Simulation summary

Within r²SCAN, an O atom (bonded to 1 Ga and 3 Zn; 3.95 Å from the defect) at interstitial H (charge -1; as a hydroxyl; nearest metals Zn at 2.3 Å, Zn at 2.5 Å, In at 2.6 Å, In at 2.6 Å and In at 2.9 Å) in amorphous multicomponent oxide with In, Ga and Zn cations in a mole ratio of 3:1:2 (remark: not checked against measurements; a learned potential made the glass; it may ionize in a larger cell; metals trap two of the electrons, and in HSE06 such forms are almost never as stable as charge +1; without the cell's charged background, about 0.2 eV higher per unit of positive charge; with the core hole its sign may differ) is found to have an initial-state O 1s core-level shift (CLS) from the mean O binding energy in the defect-free film of 0.64 eV and a defect-induced initial-state shift in the O 1s binding energy of the same atom of 0.10 eV.
Within r²SCAN, an O atom (bonded to 1 In, 1 Ga and 1 Zn; 3.53 Å from the defect) at interstitial H (charge -1; as a hydroxyl; nearest metals Zn at 2.4 Å, Zn at 2.4 Å, In at 2.5 Å, Ga at 2.6 Å and In at 2.6 Å) in amorphous InGaZnO4 (cooled at 270 K/ps) (remark: not checked against measurements; a learned potential made the glass; metals trap two of the electrons, and in HSE06 such forms are almost never as stable as charge +1; without the cell's charged background, about 0.2 eV higher per unit of positive charge; with the core hole its sign may differ) is found to have an initial-state O 1s core-level shift (CLS) from the mean O binding energy in the defect-free film of -0.02 eV and a defect-induced initial-state shift in the O 1s binding energy of the same atom of 0.13 eV.
An O atom (bonded to 2 In, 1 Ga and 1 Zn; 2.70 Å from the defect) at an O vacancy (charge 0; the missing O was bonded to 2 In and 1 Ga; nearest metals In at 2.0 Å, In at 2.4 Å, Ga at 2.6 Å, Zn at 3.1 Å and In at 3.8 Å) in amorphous In-Ga-Zn oxide (In:Ga:Zn = 1:1:2) was studied in r²SCAN (remark: not checked against measurements; a learned potential made the glass; with the core hole its sign may differ), where its initial-state O 1s core-level shift (CLS) from the mean O binding energy in the defect-free film equals 0.62 eV and its defect-induced initial-state shift in the O 1s binding energy of the same atom equals 0.37 eV.
An O atom (bonded to 3 In and 1 Ga; 3.78 Å from the defect) at an O vacancy (charge 0; the missing O was bonded to 3 In and 1 Zn; nearest metals In at 1.7 Å, In at 2.1 Å, Zn at 2.4 Å, In at 2.7 Å and Zn at 3.1 Å) in amorphous multicomponent oxide with In, Ga and Zn cations in a mole ratio of 4:2:3 was studied in r²SCAN (remark: not checked against measurements; a learned potential made the glass; it may ionize in a larger cell; with the core hole its sign may differ), where its initial-state O 1s core-level shift (CLS) from the mean O binding energy in the defect-free film equals -0.30 eV and its defect-induced initial-state shift in the O 1s binding energy of the same atom equals -0.15 eV.
Within r²SCAN, an O atom (bonded to 3 Zn; 3.12 Å from the defect) at interstitial H (charge -1; as a hydroxyl; nearest metals Zn at 2.5 Å, Ga at 2.6 Å, Zn at 2.6 Å, Zn at 2.6 Å and Zn at 2.6 Å) in amorphous Ga-Zn oxide (Ga:Zn = 1:1) (remark: not checked against measurements; a learned potential made the glass; it may ionize in a larger cell; metals trap two of the electrons, and in HSE06 such forms are almost never as stable as charge +1; includes a lasting rearrangement of the glass; without the cell's charged background, about 0.2 eV higher per unit of positive charge; with the core hole its sign may differ) is found to have an initial-state O 1s core-level shift (CLS) from the mean O binding energy in the defect-free film of -0.76 eV and a defect-induced initial-state shift in the O 1s binding energy of the same atom of -0.14 eV.
Within r²SCAN, an O atom (bonded to 2 In and 1 Zn; to 2 In, 1 Ga and 1 Zn without the defect; 1.68 Å from the defect) at an O vacancy holding one H (charge +1; as H on metal; the missing O was bonded to 3 In and 1 Zn; nearest metals In at 2.0 Å, In at 2.2 Å, Zn at 2.2 Å, In at 2.7 Å and In at 3.5 Å) in amorphous multicomponent oxide with In, Ga and Zn cations in a mole ratio of 5:1:3 (remark: not checked against measurements; a learned potential made the glass; without the cell's charged background, about 0.2 eV higher per unit of positive charge; with the core hole its sign may differ) is found to have an initial-state O 1s core-level shift (CLS) from the mean O binding energy in the defect-free film of 0.13 eV and a defect-induced initial-state shift in the O 1s binding energy of the same atom of 0.16 eV.
An O atom (bonded to 1 In, 1 Ga and 1 Zn; 3.03 Å from the defect) at interstitial H (charge -1; as H on metal; nearest metals In at 1.7 Å, In at 2.0 Å, Ga at 2.6 Å, Ga at 2.7 Å and Ga at 3.5 Å) in amorphous multicomponent oxide with In, Ga and Zn cations in a mole ratio of 3:2:1 was studied in r²SCAN (remark: not checked against measurements; a learned potential made the glass; usually not the lowest form at this charge; without the cell's charged background, about 0.2 eV higher per unit of positive charge; with the core hole its sign may differ), where its initial-state O 1s core-level shift (CLS) from the mean O binding energy in the defect-free film equals -0.83 eV and its defect-induced initial-state shift in the O 1s binding energy of the same atom equals 0.05 eV.
An O atom (bonded to 2 In, 1 Ga and 1 Zn; 2.58 Å from the defect) at an O vacancy holding two H (charge +2; as one H on metal and a hydroxyl; the missing O was bonded to 1 In, 1 Ga and 2 Zn; nearest metals Zn at 1.8 Å, Zn at 2.0 Å, Ga at 2.2 Å, In at 2.9 Å and Zn at 3.3 Å) in amorphous multicomponent oxide with In, Ga and Zn cations in a mole ratio of 2:1:2 was studied in r²SCAN (remark: not checked against measurements; a learned potential made the glass; without the cell's charged background, about 0.2 eV higher per unit of positive charge; with the core hole its sign may differ), where its initial-state O 1s core-level shift (CLS) from the mean O binding energy in the defect-free film equals 0.52 eV and its defect-induced initial-state shift in the O 1s binding energy of the same atom equals 0.56 eV.